First-principles data

- HfO2 (Pca21), Ti on Hf's site, in its lowest form at each charge: DD-r2SCAN (remark: the supercell may bias an open shell's anisotropy; not checked against measurements) strain derivative of the defect formation energy, dE_f/dε, for biaxial tension in the (001) plane, q = -2, E_F at the VBM -65 meV/%, strain coefficient of the formation energy for uniaxial stress along [100], tension positive, charge state q = -2, E_F = VBM 27 meV/%
- theta-aluminum oxide (C2/m), H-vacancy pair (H_i–Vac_Al), ground-state configuration in each charge state: DD-r2SCAN (remark: the supercell may bias an open shell's anisotropy; not checked against measurements) strain derivative of the formation energy in charge state 0 under tensile biaxial strain in the (001) plane 99 meV/%, dE_f/dε (uniaxial stress ∥ [100], tensile ε > 0, q = 0) -27 meV/%